NiCr₂O₇ in No. 14, temperature: 300 by Boltzmann equation in r2SCAN+U -> mean phonon Γ/ω at 300 K (r2SCAN+U BTE) 1.86 %, coherence fraction κC/κL at 300 K (r2SCAN+U, BTE) 11.37 %
Ag₃In₈Ga in No. 5, (2 0 1) surface plane by DFT (PBEsol) -> γ_surf 0.68 J/m2
Sc₄Si₃Se in No. 63, spin-orbit: if heavy by DFT (r2SCAN) -> electrical resistivity of a square nanowire 8 nm wide at 300 K (r2SCAN, with any SOC correction) 19.6 μΩ·cm
AlGeF5 in P212121 by DFT (r2SCAN) -> bulk modulus 29 GPa
orthorhombic LaCrO₃, (1 2 1) surface plane by DFT (r2SCAN) -> ionisation energy 4.86 eV
Mg₂TiAlB₈ in No. 191 by DFT (r2SCAN) -> magnetization M 0.00 μB/atom
LiY₂O₃ in No. 71 by DFT (r2SCAN) -> theoretical bandgap 0.00 eV
RbPrO2 in R-3m by hybrid DFT (HSE06) (remark: 4f levels left out) -> theoretical bandgap 4.80 eV